Computed values

one Ir atom on free-standing monolayer 1T-HfSe2 with two Se vacancies, one in each face and as close as they can be / rev-vdW-DF2 on r²SCAN+rVV10 geometries (remark: the same calculation in r2SCAN+rVV10 missed its lab check; the empty opening is metastable) / binding energy (at its deepest site, against the free atom, positive if bound) 8.61 eV / energy relative to the free atom (at the transition state for passing through) -7.18 eV / energy relative to an adatom on the pristine sheet (at its deepest site) -3.22 eV / energy relative to an adatom on the pristine sheet (at the transition state for passing through) -1.80 eV
a-InGaZnO (In:Ga:Zn = 1:2:1), Ga atom (bonded to 4 O; to 5 O without the defect; 2.35 Å from the defect) at an O vacancy holding two H (charge 0; as two H on metals; the missing O was bonded to 1 Ga and 3 Zn; nearest metals Zn at 1.7 Å, Zn at 1.9 Å, Zn at 1.9 Å, Ga at 2.4 Å and In at 3.5 Å) / r²SCAN (remark: not checked against measurements; a learned potential made the glass; includes a lasting rearrangement of the glass; with the core hole its sign may differ) / initial-state Ga 1s binding-energy shift (relative to its element's mean in the defect-free film) 0.03 eV / initial-state Ga 1s binding-energy shift (relative to the same atom without the defect) 0.59 eV
a-InGaZnO (In:Ga:Zn = 4:2:3), O atom (bonded to 3 In and 1 Zn; 3.65 Å from the defect) at an O vacancy (charge +2; the missing O was bonded to 2 In, 1 Ga and 1 Zn; nearest metals Zn at 2.0 Å, In at 2.2 Å, Ga at 2.3 Å, In at 2.6 Å and Zn at 3.1 Å) / r²SCAN (remark: such values missed their lab check; a learned potential made the glass) / quadrupole coupling C_Q of ¹⁷O 1.35 MHz / field-gradient asymmetry η 0.85
ring fragment cyclo[C(C(CH2)(CH3))CHCHC(CH3)CHCH] adsorbed on the Ru(0001) facet / RPBE//rev-vdW-DF2 (remark: the same calculation in rev-vdW-DF2 missed its lab check on binding energies) / harmonic free energy of adsorption at 10 Pa (200 °C) 0.38 eV / harmonic free energy of adsorption at 10 Pa (300 °C) 0.71 eV / harmonic free energy of adsorption at 10 Pa (400 °C) 1.04 eV
first intermediate in the aqueous cleavage of the Si-O bond of SiF3-OSi(CH3)3 (a cluster model of a silylated oxide or low-k film) by F⁻, 3 further explicit waters, etchant at 1 mol/L, associative path; at this point: adduct / ωB97M-V/SMD//B3LYP-D4 / Si-O Wiberg bond order (bond to the leaving group) 0.70 / intrinsic atomic orbital charge on the central Si 2.04 e / intrinsic atomic orbital charge on the leaving O -1.00 e
HfSiO4 [I41/amd], Nb on Hf's site / G0W0@r²SCAN + r²SCAN relaxation energies (remark: less sure for a partly filled d or f shell; the host's gap may be too narrow; not converged with the cell's size; not checked against measurements) / transition level above valence band (+1/0) 4.15 eV
OH-terminated m-HfO2(-111) (terminal OH: 2.3 nm⁻², bridging OH: 2.3 nm⁻²), C atom (bonded to H, 2 C and Hf; one of 8 alike) of intact adsorbed Hf(MeCp)2Me(OMe), surface concentration Γ = 0.76 nm⁻² / PBEsol ΔSCF on r²SCAN+rVV10 geometries (remark: not checked against measurements) / core-level C 1s binding-energy shift (relative to C bonded to H, 2 C and Hf in gaseous Hf(MeCp)2Me(OMe), 1.41, 1.42 and 2.53 Å from its heavy neighbours) -0.28 eV
amorphous indium-gallium oxide (3:1 In:Ga), O atom (bonded to 2 In and 1 Ga at 1.83 to 2.18 Å), pristine structure from quench run 4 / LAK on r²SCAN geometries (remark: such values missed their lab check; a learned potential made the glass) / quadrupole coupling C_Q of ¹⁷O 3.23 MHz
SiO adsorbed on the Co/Si-terminated CoSi(100) surface / rev-vdW-DF2 (remark: this method missed its lab check on binding energies) / harmonic free energy of adsorption at 10 Pa (200 °C) -1.31 eV / harmonic free energy of adsorption at 10 Pa (300 °C) -1.06 eV / harmonic free energy of adsorption at 10 Pa (400 °C) -0.81 eV
amorphous gallium-zinc oxide (1:1 Ga:Zn), O atom (bonded to 2 Ga and 2 Zn; 2.66 Å from the defect) at an O vacancy holding two H (charge +2; as one H on metal and a hydroxyl; the missing O was bonded to 2 Ga and 1 Zn; nearest metals Ga at 1.7 Å, Ga at 2.1 Å, Zn at 2.2 Å, Zn at 3.3 Å and Zn at 3.5 Å) / LAK on r²SCAN geometries (remark: such values missed their lab check; a learned potential made the glass) / quadrupole coupling C_Q of ¹⁷O 2.05 MHz
non-crystalline InGaZnO4 formed by cooling at 3 kelvin per picosecond, O atom (bonded to 1 Ga and 3 Zn; 3.05 Å from the defect) at an O vacancy holding two H (charge 0; as two H on metals; the missing O was bonded to 2 In, 1 Ga and 1 Zn; nearest metals Ga at 1.7 Å, Zn at 2.0 Å, In at 2.2 Å, In at 2.6 Å and Zn at 3.3 Å) / r²SCAN (remark: such values missed their lab check; a learned potential made the glass) / quadrupole coupling C_Q of ¹⁷O 2.42 MHz / field-gradient asymmetry η 0.65
R3m InGaZnO4 with Ge substituted for 6.25% of the In atoms (7.7×10²⁰ cm⁻³), crystal with separate Ga and Zn layers, neutral dopants in a periodic supercell, undoped r2SCAN lattice parameters, without SOC / LAK on r²SCAN geometries (remark: the same calculation in HSE06 missed its lab check) / calculated change in the band gap (undoped host with as many electrons in jellium) 0.010 eV / rise of the absorption edge (undoped host with as many electrons in jellium) 0.990 eV / optical effective mass (undoped host with as many electrons in jellium) 0.393 m_e / unscreened plasma energy (undoped host with as many electrons in jellium) 1.64 eV